Si on Ga's site near the interface of amorphous Al2O3 on amorphous InGa3Zn2O8, 0.3 Å into the amorphous InGa3Zn2O8 from interface 1, at a site bonded to 4 O, Fermi level at the VBM of amorphous InGa3Zn2O8, against Si and α-Ga; DFT (r2SCAN) (remark: one site in one model; not checked against measurements); formation energy (q = +1) -4.07 eV
C [Fd-3m, no. 227], aluminum–vacancy pair (Al_C–V_C), charge -2, spin 1/2, about C2h symmetry, nucleus: C with 4 C at 1.54 to 1.55 Å, 2.47 Å from the atom with the most spin, mean of 4 alike; r²SCAN on HSE06 geometries; net spin within the atom's Voronoi cell 0.011 electrons
amorphous In-Zn oxide (In:Zn = 1:1), O atom (bonded to 2 In and 2 Zn; 3.00 Å from the defect) at an O vacancy with one H 2.3 Å away (charge -1; as H on metal; the missing O was bonded to 1 In and 3 Zn; the metals nearest to the vacant site are In at 1.9 Å, Zn at 2.0 Å, Zn at 2.2 Å, Zn at 2.2 Å and In at 3.0 Å); DFT (r2SCAN) (remark: such values missed their lab check; a learned potential made the glass; it may ionize in a larger cell; metals trap two of the electrons, and in HSE06 such forms are almost never as stable as charge +1; the sign means little, as η is near 1); ¹⁷O NMR quadrupolar coupling parameter C_Q 1.67 MHz; quadrupole asymmetry parameter η 0.95
RuTi [Pm-3m, no. 221], vacancy-assisted zirconium migration, substituting for Ti, as a complex with a vacant Ti site; optB86b-vdW on r²SCAN geometries (remark: the same calculation in r2SCAN missed its lab check; an upper bound); activation energy of diffusion at a fixed vacancy concentration 2.42 eV